Au (space group Fm-3m, #225), substitutional Ar on the Au site at the 1/2⟨110⟩ 60° dislocation, dislocation with b = 1/2⟨110⟩ lying along ⟨110⟩ in the (111) slip plane, defect–image distance 8.7 Å along the line | r2SCAN on PBEsol geometries (remark: this method missed its lab check in other metals) | dislocation binding energy Eb (Eb > 0 means attraction) 0.57 eV
non-crystalline In-Zn oxide of metal composition In:Zn = 1:1, In atom (bonded to 6 O; 3.97 Å from the defect) at interstitial H (charge -1; as H on metal; nearest metals In at 1.8 Å, Zn at 2.6 Å, In at 3.1 Å, Zn at 3.1 Å and Zn at 3.1 Å) | HSE06 on r2SCAN geometries (remark: such values missed their lab check, which had only other elements; a learned potential made the glass; usually not the lowest form at this charge; the sign means little, as η is near 1) | ¹¹⁵In quadrupole coupling C_Q (eQV_zz/h) -76 MHz
amorphous SiO2 with 4.1 OH/nm², band of the bend of OH bonded to Si (mixed with the rock of CH3 bonded to N; antisymmetric N-C stretch of CH3 bonded to N; the higher in wavenumber of 2 such; one mode per cell) at the reacting site before the step O-H* + O-SiMe2(NMe2)* → (O)2SiMe2* + HNMe2 (earlier: SiMe2(NMe2)2 binds at O-H and loses NMe2 as HNMe2), slab model with a cell area of 1.5 nm² | rev-vdW-DF2 (remark: not checked against measurements; one small patch, and a learned potential made the glass) | infrared band strength per cell for out-of-plane polarisation 4.8 km/mol
Ni (space group Fm-3m), free-standing 0.87 nm diameter [110] nanowire, 14 atoms per repeat, 300 K, current along the wire | RPBE on rescaled PBEsol geometries (remark: not checked against measurements) | G_ball 12.8 G₀ | area-normalized ballistic conductance 1.59 ×10¹⁵ S/m² | ballistic conductance per area normalized to the bulk value 0.913 | σ/σ_bulk (same constant τ) 0.939 | relative contribution of the majority spin channel to the total ballistic conductance 34 %